## Mo6Zn7O24 (P-1, No. 2)
r2SCAN+U results
stiffness matrix element C24: 5.8 GPa
stiffness matrix element C25: -1.3 GPa
stiffness matrix element C26: 4.1 GPa
stiffness matrix element C34: 8.9 GPa
stiffness matrix element C35: -3.7 GPa
stiffness matrix element C36: 9.4 GPa

## ZrY3Cs3Se8 (R-3m, No. 166)
r2SCAN with spin–orbit coupling results
valence-band spin splitting: 0.00 meV
valence-band linear Rashba/Dresselhaus spin-splitting coefficient: 0.00 eV Å
conduction-electron spin splitting: 0.00 meV
CB spin-splitting coefficient α: 0.00 eV Å